Computed values

compound	space group	theory	remark	energy of mixing ΔE_mix (reference states: GaP and InP, both in space group P42/mnm) [meV atom⁻¹]
ordered In0.75Ga0.25P	Amm2	DFT (LDA)	doubtful: it includes the strain energy of another functional's geometry	19.42